Calculated properties

SrRuO3 in P63/mmc / DFT-HSE06 / net spin moment: 0.21 μB per atom; vs observed: SrRuO3 (GdFeO3-type orthorhombic perovskite, Pnma): saturation moment per atom 0.32 μB (approximate)
LaCrF6(001) surface in Fm-3m, cubic, t_film = 4.2 Å / DFT-r2SCAN / net spin moment: 0.38 μB per atom
Li14Cu2O9 in P-3, trigonal / HSE12s / net spin moment: 0.08 μB per atom
MnNiS4 in C2/m, monoclinic, isolated sheet, 1 monolayer / DFT (LDA) / net spin moment: 0.44 μB per atom
U3PdPt2In3 in P-6, hexagonal / DFT-PBEsol / net spin moment: 0.74 μB per atom
Ir5CoAl4(110) surface in P4/mmm, tetragonal, t_film = 6.3 Å / DFT-PBEsol / net spin moment: 0.27 μB per atom
Zr2TaTiO8 in C222, orthorhombic / DFT-HSE06 / net spin moment: 0.08 μB per atom
FeTa2O6 in C2/m, (010) surface, 3.8 Å film / r2SCAN+rVV10 / net spin moment: 0.44 μB per atom